Simulation summary

* Pt$_7$Pb$_3$Se$_{12}$ in Cm, monoclinic: DFT-HSE06 net spin moment 0.0 Bohr magnetons per atom
* PbSiO$_4$ in I4$_1$/amd, tetragonal: DFT-HSE06 net spin moment 0.0 Bohr magnetons per atom
* ZnSiAsP in I212121: r2SCAN+rVV10 net spin moment 0.0 Bohr magnetons per atom
* Cu$_2$MgGe in Fm-3m, cubic: DFT-r2SCAN net spin moment 0.0 Bohr magnetons per atom
* HgMoNbZr$_2$ in I4mm, tetragonal: r2SCAN+rVV10 net spin moment 0.0 Bohr magnetons per atom
* Cs$_2$SF$_6$ in P-3m1, trigonal: r2SCAN+rVV10 net spin moment 0.0 Bohr magnetons per atom
* InNb$_2$Sb$_3$ in P-4m2, tetragonal: DFT-r2SCAN net spin moment 0.0 Bohr magnetons per atom
* LiScC$_2$N$_4$ in P2/m, monoclinic: DFT-PBEsol net spin moment 0.0 Bohr magnetons per atom
* GaSeBr in Pnma, orthorhombic: HSE06+D3 net spin moment 0.0 Bohr magnetons per atom
* hexagonal YPdAl in P-62m: DFT-r2SCAN net spin moment 0.0 Bohr magnetons per atom
* IrVGe in Pnma, orthorhombic: DFT-r2SCAN net spin moment 0.0 Bohr magnetons per atom
* CaY2Ge in R-3m: DFT-r2SCAN net spin moment 0.2 Bohr magnetons per atom
* Ca3Sb2Te2S4 in R-3m: r2SCAN+rVV10 net spin moment 0.0 Bohr magnetons per atom
* Mo$_3$Se$_2$S$_4$ in P-62m, hexagonal: r2SCAN+rVV10 net spin moment 0.0 Bohr magnetons per atom
* KTa2O5 in I41/amd: DFT-r2SCAN net spin moment 0.0 Bohr magnetons per atom
* Pd$_2$Ti in I4/mmm, tetragonal: DFT-r2SCAN net spin moment 0.0 Bohr magnetons per atom
* CdPd$_2$Y in Fm-3m, cubic: DFT-r2SCAN net spin moment 0.0 Bohr magnetons per atom
* Cs4KThP3 in C2/m: r2SCAN+rVV10 net spin moment 0.0 Bohr magnetons per atom
* Cs$_2$BrClF$_2$ in I4mm, tetragonal: DFT-r2SCAN net spin moment 0.0 Bohr magnetons per atom
* ordered LiHg$_{0.5}$Zn$_{0.5}$ in Fm-3m, cubic: r2SCAN+rVV10 net spin moment 0.0 Bohr magnetons per atom
* wurtzite-kesterite ZnCu$_2$GeO$_4$: DFT-r2SCAN net spin moment 0.0 Bohr magnetons per atom
* Nb3Mo3Al2 in R32: r2SCAN+rVV10 net spin moment 0.0 Bohr magnetons per atom
* RbNbB2O6 in Cm: DFT-r2SCAN net spin moment 0.0 Bohr magnetons per atom
* MgSr$_2$H$_6$ in P-3m1, trigonal: rev-vdW-DF2 net spin moment 0.0 Bohr magnetons per atom
* SnIn$_3$Sr in I4mm, tetragonal: DFT-PBEsol net spin moment 0.0 Bohr magnetons per atom
* Y$_2$ON in I4$_1$/amd, tetragonal: DFT-r2SCAN net spin moment 0.0 Bohr magnetons per atom
* NaYCu₂P₂ in P3̄m1, trigonal: DFT-r2SCAN net spin moment 0.0 Bohr magnetons per atom
* MgZn in P213: DFT-r2SCAN net spin moment 0.0 Bohr magnetons per atom
* RuTiScB$_2$ in Pmc2$_1$, orthorhombic: DFT-PBEsol net spin moment 0.0 Bohr magnetons per atom
* yttrium orthoniobate in I4$_1$/amd, tetragonal: DFT-r2SCAN net spin moment 0.0 Bohr magnetons per atom
* ordered TlI$_{0.5}$Br$_{0.5}$ in P6$_3$/mmc, hexagonal: r2SCAN+rVV10 net spin moment 0.0 Bohr magnetons per atom
* silver plumbite in C2/c, monoclinic: DFT-r2SCAN net spin moment 0.0 Bohr magnetons per atom